{"compound": "wurtzite ZnO", "space_group": "P63mc", "system": "N on O's site next to interstitial Zn, charge +1, C1 symmetry", "method": "PBEsol at r2SCAN's lattice", "average N–Zn bond length over 3 bonds to the defect N [angstrom]": 1.956}